Simulation summary

HSE06 hybrid DFT gives the (100) face of orthorhombic YGa4 [Imma] (4.4 Å thick layer) a computed band gap of 0.00 eV.

DFT (PBEsol) predicts that the (001) face of monoclinic Zr4N5 [C2/m] (6.8 Å thick layer) has a computed band gap of 0.00 eV.

DFT (PBEsol) predicts that the (10-10) surface of Zr2Ga [P63/mmc] (8.3 Å film) has a computed band gap of 0.00 eV. In experiments on bulk Zr2Ga (C16, I4/mcm), the band gap is 0 eV (a metal, no gap).

HSE06 hybrid DFT gives the (11-20) face of rhombohedral Sr2NH [R-3m] (13.2 Å thick layer) a computed band gap of 1.62 eV.

DFT (PBEsol) predicts that a (100)-oriented film of Rh2InSn (around 9 Å thick, {110} surface in the parent cubic setting, substitutional Ga on the outermost In sites) has a computed band gap of 0.00 eV.

DFT (PBEsol) gives a (0001)-oriented film of Co3Pd (thickness ~8 Å, W replacing the outermost Pd atoms) a computed band gap of 0.00 eV.

r2SCAN meta-GGA predicts that orthorhombic Nb3W6TaMo2 [Immm] has a computed band gap of 0.00 eV.

r2SCAN meta-GGA gives the (100) face of tetragonal Rb2RuCl4Br2 [I4/mmm] (14.2 Å thick layer) (remark: doubtful: the run may have ended in a false, metastable or unconverged electronic or spin state) a computed band gap of 0.34 eV.